First-principles data

Compound  Functional  Remark  Thermochemical threshold energy at 0 K [eV]
dissociative electron attachment to gas-phase RuF3(NH2) producing RuF3⁻ and NH2  ωB97M-V//ωB97X-D3(BJ)  not checked against measurements; a ground state's spin is unsure  -0.71